Calculated properties

* (2×1)-reconstructed Si0.5Ge0.5(100) surface with every dimer atom capped by a single Cl, after adsorbing 0.8 × 10¹⁴ O atoms/cm², 1.23 nm² supercell: r2SCAN+rVV10 (remark: a rebuilt layer, which a real surface needn't reach; from a provisional projection; one random arrangement of the alloy) mean O-Si ICOHP (added O bonded to 2 Si) -8.13 eV, mean O-Si bond order ICOBI (added O bonded to 2 Si) 0.76
* 4H-SiC(0001), with one H on each top Si atom, after adsorbing 24.4 O per nm², 0.98 nm² supercell: r2SCAN+rVV10 (remark: a rebuilt layer, which a real surface needn't reach; from a provisional projection; on the hexagonally stacked one of this polytype's two terraces) mean O-Si ICOHP (added O bonded to 2 Si, with at least one of those over 0.6 Å above it) -8.92 eV, mean O-Si bond order ICOBI (added O bonded to 2 Si, with at least one of those over 0.6 Å above it) 0.76
* rearranged form of bare β-Si3N4(0001), after replacing 2 N by 3 O at 1.3 places per nm², 1.50 nm² supercell: r2SCAN+rVV10 (remark: a rebuilt layer, which a real surface needn't reach; from a provisional projection) mean O-Si ICOHP (added O bonded to 2 Si) -8.70 eV, mean O-Si bond order ICOBI (added O bonded to 2 Si) 0.75